Si-Si bond-breaking attack of OH⁻(aq) on the SiH2(SiH3)-SiH3 cluster model of silicon, 1 extra explicit H2O, etchant concentration 1 mol/L, stepwise via adduct / ωB97M-V/C-PCM//B3LYP-D4 (remark: this method missed its lab check; the vibrations don't confirm a saddle; with so few waters the barrier may be far off) / Gibbs free energy barrier at 25 °C (largest rise from the reactants or any preceding minimum): 31.0 kJ/mol / log10 of the per-bond transition state theory rate in s⁻¹ at 25 °C in 1 M etchant: 7.4
aqueous cleavage of the Si-B bond of SiF3-BH3⁻ (a cluster model of boron-doped silicon) by F⁻, associative pathway, 3 additional explicit waters, etchant concentration 1 mol/L / LC-ωPBE-D3(BJ)/SMD//B3LYP-D4 (remark: this method missed its lab check; continuum solvation is poor at so high a charge) / Gibbs free energy barrier at 25 °C (largest rise from the reactants or any preceding minimum): 136.7 kJ/mol / log10 of the per-bond transition state theory rate in s⁻¹ at 25 °C in 1 M etchant: -11.2
OH⁻ attack, with N(CH3)4⁺ present, on the B-O bond of the BSG cluster B(OH)F-OSi(OH)3 in water, associative reaction path, 1 M etchant as a preformed complex, 3 added explicit waters / LC-ωPBE-D3(BJ)/SMD//B3LYP-D4 (remark: this method missed its lab check) / Gibbs free energy barrier at 25 °C (largest rise from the reactants or any preceding minimum): 62.7 kJ/mol / log10 of the Eyring rate constant per bond (s⁻¹) at 25 °C and 1 M preassociated etchant: 1.8
breaking of the Si-Ge bond in a cluster model of SiGe, SiH2(GeH3)-GeH3, by HF with H3O⁺ participation in the aqueous phase, 3 extra explicit H2O, [preassociated etchant] = 1 M, associative alternative to the lowest-energy path found / ωB97M-V/C-PCM//B3LYP-D4 (remark: this method missed its lab check; rough, as a constrained structure stands in for a saddle; ωB97M-V's barriers for Ge and SiGe are far above those from measured etch rates) / Gibbs free energy barrier at 25 °C (largest rise from the reactants or any preceding minimum): 173.6 kJ/mol
aqueous oxidation of the Si-H bond of Si-H on the dimer of a nine-atom cage cut from Si(100) and capped with H (a cluster model of silicon) by H2O2 with NH3, multi-step oxidation pathway, 3 extra explicit waters, 1 mol L⁻¹ pre-associated etchant / ωB97M-V/SMD//B3LYP-D4 (remark: this method missed its lab check; probably too high, as this functional overestimates saddles with a long O-O bond) / Gibbs free energy barrier at 25 °C (largest rise from the reactants or any preceding minimum): 117.3 kJ/mol / log10 of the Eyring rate constant per bond (s⁻¹) at 25 °C and 1 M preassociated etchant: -7.8
the aqueous oxidation of the Si-Si bond of Si(SiH3)3-SiH3 (a cluster model of silicon) by H2O2 with F⁻, 3 further explicit waters, etchant at 1 mol/L, its parts already together, multistep oxidation / ωB97M-V/C-PCM//B3LYP-D4 (remark: this method missed its lab check) / Gibbs free energy barrier at 25 °C (largest rise from the reactants or any preceding minimum): 91.5 kJ/mol / log10 of the Eyring rate constant per bond (s⁻¹) at 25 °C and 1 M preassociated etchant: -3.2
Ge–O bond cleavage in the germanium silicate cluster model GeF3–OSi(OH)3 by aqueous H2O2 with the reagent's O–O bond left intact, extra explicit waters: 3, etchant: 1 M, mechanism: associative, path: alternative to the lowest found / ωB97M-V/SMD//B3LYP-D4 (remark: this method missed its lab check; rough, as a constrained structure stands in for a saddle) / Gibbs free energy barrier at 25 °C (largest rise from the reactants or any preceding minimum): 46.8 kJ/mol
solution-phase (aqueous) cleavage of Si-O in Si(OH)3-OH by the OH⁻ ion, 1 extra explicit H2O, etchant concentration 1 mol/L, stepwise via adduct / PBE0-D3(BJ)/SMD//B3LYP-D4 (remark: this method missed its lab check; with so few waters the barrier may be far off) / Gibbs free energy barrier at 25 °C (largest rise from the reactants or any preceding minimum): 53.0 kJ/mol / log10 of the per-bond transition state theory rate in s⁻¹ at 25 °C in 1 M etchant: 3.5
aqueous-phase scission of the titanium–oxygen bond in Ti(OH)3-OTi(OH)3 (a molecular model for TiO2) by H3PO4, no further explicit waters, etchant at 1 mol/L, an alternative to the lowest path found, a path on which the metal first binds the new group / PBE0-D3(BJ)/SMD//B3LYP-D4 (remark: this method missed its lab check; the metal has fewer neighbors than in many solids, so may react far more easily than its film; the metal may hold too few waters; ωB97M-V's barriers on metals are below measured ones; forms with a further bridge, which can be much lower, were left out) / Gibbs free energy barrier at 25 °C (largest rise from the reactants or any preceding minimum): 60.6 kJ/mol
silicon–oxygen bond rupture by HF2⁻ together with NH4⁺ in water for the Si(OSiH3)2(CH3)–OSiH3 cluster representing a low-k organosilicate, 3 extra explicit H2O, [preassociated etchant] = 1 M, associative alternative to the lowest-energy path found / PBE0-D3(BJ)/SMD//B3LYP-D4 (remark: this method missed its lab check) / Gibbs free energy barrier at 25 °C (largest rise from the reactants or any preceding minimum): 71.5 kJ/mol
aqueous cleavage of the Ge-Ge bond of GeH-Ge at a corner of a ten-atom cage cut from germanium and capped with H, as on a (111) face (a cluster model of germanium) by F⁻, plus 3 explicit H2O, etchant conc. 1 M, proceeding directly with no adduct on a path other than the lowest found / r2SCAN-D4/SMD//B3LYP-D4 (remark: this method missed its lab check; rough, as a constrained structure stands in for a saddle; ωB97M-V's barriers for Ge and SiGe are far above those from measured etch rates) / Gibbs free energy barrier at 25 °C (largest rise from the reactants or any preceding minimum): 152.4 kJ/mol
the aqueous cleavage of the Si-O bond of SiF3-OSiH3 (a cluster model of SiO2) by OH⁻, no further explicit waters, etchant at 1 mol/L, associative path / ωB97M-V/C-PCM//B3LYP-D4 (remark: this method missed its lab check; with so few waters the barrier may be far off) / Gibbs free energy barrier at 25 °C (largest rise from the reactants or any preceding minimum): 94.2 kJ/mol / log10 of the per-bond transition state theory rate in s⁻¹ at 25 °C in 1 M etchant: -3.7